DFT results

AlI adsorbed on Al/Rh-terminated RhAl(110) precovered with 7.9 P per nm², 1.01 nm² cell
functional: rev-vdW-DF2
remark: the surface itself rearranges; the layer rearranges into a lower form than its reference; the search may have missed a lower arrangement of the layer
minimum adsorbate–surface Al–P distance: 2.41 Å
minimum adsorbate–surface Al–Rh distance: 2.59 Å
shortest aluminum-aluminum bond from adsorbate to surface: 2.86 Å
adsorbate Al–I bond length: 2.53 Å